Compound	Symmetry	Theory	Shear sound speed (polycrystalline) [km/s]	Debye characteristic temperature from elastic data [K]
ScInGa2Al2N6	Cm	PET-OMat-S (machine-learned potential)	4.008	573.1
Mg2TiSnO6	R3	PBEsol	4.087	614.2
HfZr7C6N2	C2/m	PET-OMat-S (machine-learned potential)	4.663	656.2
Zr3TiCo4Sb4	P-43m	PET-OMat-S (machine-learned potential)	3.152	394.4
ZrSnGeSi3N8	R3m	PBEsol	4.774	726.7
Ga2Al2AsP3	Fmm2	PET-OMat-S (machine-learned potential)	3.627	430.8
Ti4Pt4Sn3Pb	P-43m	MACE-MPA-0 (machine-learned potential)	2.074	253.8
LiInW2O6	Fm-3m	PBEsol	3.430	499.3
PbAlGaO4	Cc	SevenNet-l3i5 (machine-learned potential)	2.386	318.7
Y4Hf2TiSnO14	C2/m	MACE-MPA-0 (machine-learned potential)	3.910	552.7
Sc6Al3InN10	Pm	PET-MAD-S 1.6 (machine-learned potential)	5.645	848.0
LaScBiAlO6	R3	MACE-MPA-0 (machine-learned potential)	2.772	390.9